Task: estimate the SevenNet-l3i5 (machine-learned potential) result for Sr4CaCdPNBi2 (space group P4mm).
Answer: highest Γ-point phonon frequency of the simulation cell 483.7 cm-1

Q: What does PBEsol give for In2Ga2TeS3 (space group Fmm2)?
A: The highest Γ-point phonon frequency of the simulation cell is 363.8 cm-1.